Calculated properties

Compound	Method	Remark	Result
Al/Al(111), single adatom at an A-type step with alternating Al and Mg edge atoms	transition-state theory on PBEsol with r2SCAN+rVV10's prefactor	the same calculation in r2SCAN+rVV10 missed its lab check on barriers; the adatom is metastable, as it's lower once it enters or rearranges the surface; the added element's arrangement is assumed	intralayer hop rate per path on the terrace, 25 °C 1.7e+11 s⁻¹
isolated Zr adatom on Pt(111) at an A step (square microfacet)	transition-state theory on RPBE with PBEsol's prefactor	the same calculation in r2SCAN+rVV10 missed its lab check on barriers; the adatom is metastable, as it's lower once it enters or rearranges the surface; only a scale, as the barrier is under 3 kT	intralayer hop rate per path on the terrace, 250 °C 1.5e+11 s⁻¹; intralayer hop rate per path on the terrace, 400 °C 2.9e+11 s⁻¹